Computed values

Compound & Symmetry & System & Method & AMSET-calculated electron mobility μe at 600 K [cm² V⁻¹ s⁻¹] & AMSET electron mobility along the second-best axis at 600 K [cm² V⁻¹ s⁻¹] & Relative contribution of polar optical phonons to electron scattering in the pure crystal at 600 K [%] & Inverse electron lifetime due to polar phonons in the impurity-free crystal at 600 K [per ps] & Electron mobility at n = 10¹⁹ cm⁻³ and 600 K (AMSET) [cm² V⁻¹ s⁻¹] & Electron conductivity σn at 600 K (10¹⁹ electrons/cm³, AMSET) [S/cm] \\
\hline
MoPo2 & P63/mmc & temperature: 600, bands: hse06, carriers: electrons, doping: 19 & AMSET without the carriers' screening of phonons (r2SCAN's bands fitted to HSE06's, with spin-orbit coupling) & 135 & 140 & 84 & 14.4 & 85 & 136 \\
InSbSe3 & C2/m & temperature: 600, bands: hse06, carriers: electrons, doping: 19 & AMSET without the carriers' screening of phonons (r2SCAN's bands fitted to HSE06's, with spin-orbit coupling) & 41 & 47 & 99 & 143.8 & 38 & 60 \\
NiCo3Ac3BaC8 & P41 & temperature: 600, bands: hse06, carriers: electrons, doping: 19 & AMSET without the carriers' screening of phonons (r2SCAN's bands fitted to HSE06's, without spin-orbit coupling) & 19 & 18 & 99 & 70.2 & 18 & 28 \\
Ga3Hg2Cu3Ge4Te16 & P-4 & temperature: 600, bands: hse06, carriers: electrons, doping: 19 & AMSET without the carriers' screening of phonons (r2SCAN's bands fitted to HSE06's, with spin-orbit coupling) & 27 & 32 & 94 & 76.5 & 24 & 38 \\